Simulation summary

crystal; symmetry; theory; heat of formation [eV per atom]
RhPtScMg; F-43m; PET-MAD-S 1.6 (machine-learned potential); -1.0